Calculations on HoReB2 in Pnma with GGA-PBE (remark: 4f moments left out) yield a magnetic moment of 0.00 μB per atom.
Calculations on Ca3PCl3 in #221 with r²SCAN yield a shear modulus of 30 GPa and a Young's modulus of 73 GPa.
With HSEsol, we obtain for Cu4TiS4 in #121 a formation energy of -0.69 eV per atom.
With r2SCAN+rVV10, we obtain for AgSbI6 in P-31c a volume of 36.7 Å³ per atom.
With r²SCAN, we obtain for Ba4Fe3HfO12 in R3m a formation energy of -2.59 eV per atom.
Calculations on K3GaAs2 in #72 with r²SCAN yield an electronic permittivity by r2SCAN of 6.52.
Calculations on RhTeI in #216 with r2SCAN+D4 yield a density of 6.77 g/cm³ and an energy above competing phases of -22 meV/atom.
With r²SCAN, we obtain for Sr7CaYFe in #166 a volume of 48.7 Å³ per atom.
With HSE, we obtain for K2CuAuCl6 in #12 a calculated band gap of 1.03 eV.
Calculations on Hf2FeBe3 in #194 with r²SCAN yield a formation energy of -0.12 eV per atom.
Calculations on B2O3 in #43 (compare: structure) with PBEsol against the same structure yield an energy in PBEsol above the lower structure in its try's report of 28 meV per atom.
Calculations on Chevrel phase LiMo6Se8 with r²SCAN yield a formation energy of -0.70 eV per atom.
Calculations on BaPdPtSb2 in #139 with r²SCAN yield a bulk modulus of 84 GPa.
With r²SCAN, we obtain for Ba4Fe4O9 in #69 a density of 5.85 g/cm³ and a cohesive energy of 5.34 eV/atom.
With HSE, we obtain for Ba14Tm5TaO24 in #148 (remark: 4f levels left out) a calculated band gap of 4.72 eV.
With GGA-PBE, we obtain for MnNiRhSn in #216 a largest atomic moment of 3.67 μB, a magnetisation of 0.85 T, a size of the spin polarisation at Fermi level of 35 % and a lead of parallel spins over the best other order of 21 meV per magnetic atom. When MnNiRhSn (L2_1 Heusler, Fm-3m) is measured, the saturation moment per atom is 1.01 μB.
With r²SCAN, we obtain for Tl3PS6 in #5 a calculated band gap of 1.60 eV.
Calculations on NaPtGe in #121 with r²SCAN yield a density of 8.18 g/cm³, a cohesive energy of 4.04 eV/atom and a states at Fermi level of 0.29 per eV per atom.
With r2SCAN+U, we obtain for MgMnAlO4 in #74 a bulk modulus of 176 GPa.
With r²SCAN, we obtain for SrAgP in #109 a magnetic moment of 0.00 μB per atom.
Calculations on Pt2ZnGa3 in P-4m2 with r²SCAN yield a volume of 17.3 Å³ per atom.
With GGA-PBE, we obtain for K2HfTe3 in #12 a formation energy of -0.98 eV per atom.
With LDA+U, we obtain for MnHfN2 in #156 a twist of the spin spiral, by the generalised Bloch theorem of 742 ° per nm.
Calculations on CsNbBr6 in R-3 with GGA-PBE yield a volume of 38.8 Å³ per atom.